formula, symmetry, system, theory, remark, electron affinity χ [eV]
Ag₂CuInSe₄ (100) surface, No. 121, 3.6 Å film, HSE06, doubtful: this k-mesh is coarse for a metal, 5.50
BiInS3, Pnma, "(001) surface, 19.5 Å film", r2SCAN, -, 4.25
CsAlSe2, C2/c, "(001) surface, 16.6 Å film", WC, -, 2.48
β-TaNO (110) surface, No. 14, 3.5 Å film, r2SCAN, -, 3.87
Y₂Ge₃N₄O₃ (100) surface, No. 113, 11.7 Å film, OFR2, -, 3.01
BaAuSbTe₃ (010) surface, No. 11, 4.4 Å film, PBEsol, -, 3.83
sodium copper trifluoride (NaCuF₃), No. 62, "(001) slab, 10.7 Å film", HSE06, -, 4.06
TaWO₄ (100) surface, No. 31, 5.5 Å film, r2SCAN, -, 3.80
ordered Ge₀.₂Si₀.₈ (001) surface, No. 141, "13.7 Å film, hydrogen-capped", HSE06, -, 3.68
Cs₂KRhCl₆ (110) surface, No. 225, 7.4 Å film, PBEsol, -, 3.58
Cu2CdGeSSe3, Cm, "(010) surface, 12.0 Å film", BEEF-vdW, -, 4.89
LaSeO3F, P-1, "(010) surface, 13.4 Å film", r2SCAN+D3(BJ)-ATM, -, 1.22
Ga₂Ge₂O₇ (010) surface, No. 14, 14.6 Å film, r2SCAN+D3(BJ)-ATM, -, 5.35
FrAgS, Cmcm, "(100) surface, 10.7 Å film", LDA, -, 2.88
Mo2SSeTe2, Cm, "sheet, 1 layer", LDA, doubtful, 4.08
FrPbCO3F, P-6m2, "(11-20) surface, 5.4 Å film", r2SCAN, -, 1.36
IrPTe (001) surface, No. 61, 6.1 Å film, TASK, -, 3.81
silver antimony sulfide (AgSbS₂), No. 13, "(001) slab, 5.4 Å film", mTASK, -, 3.43
MgCuP (101̄0) surface, No. 186, 6.8 Å film, r2SCAN+rVV10, -, 4.27
CsKNa₂Te₂ (101̄0) surface, No. 164, 9.3 Å film, PBEsol, -, 2.61
PoHgSe₂, No. 12, "two-dimensional structure, 4 layers", HSEsol, -, 4.38
AgF3, Pnma, "(100) surface, 8.6 Å film", HSE06, doubtful, 8.93
ordered Mg₀.₄Cd₀.₆S (112̄0) surface, No. 166, 7.5 Å film, r2SCAN+D4, -, 4.23
Ba₂MgAl₂As₄ (010) surface, No. 12, 8.1 Å film, r2SCAN, -, 2.98
Cd₂ZnS₂Te (100) surface, No. 44, 8.3 Å film, LDA, -, 4.40
Cs₂NaCrF₆ (110) surface, No. 225, 12.2 Å film, HSE06, -, 1.54
ordered Mg₀.₅Hg₀.₅Te (100) surface, No. 31, 4.6 Å film, HSE06, -, 3.24
Hf₃PtSe₈, No. 12, "two-dimensional structure, 2 layers", HISS, -, 4.65
rhodium(III) bromide (RhBr₃), -, "substitutional Te impurity at the Br site (Te_Br) in a sheet, 1 in 24", r2SCAN+D3(BJ)-ATM, doubtful, 5.31
InGeTe₃, No. 148, "two-dimensional structure, 2 layers", r2SCAN+D3(BJ), -, 4.36
Ti₂NAs (112̄0) surface, No. 160, 4.7 Å film, HSE06, -, 4.01
MgCrO3, R-3, "(10-11) surface, 8.2 Å film", LDA, -, 4.19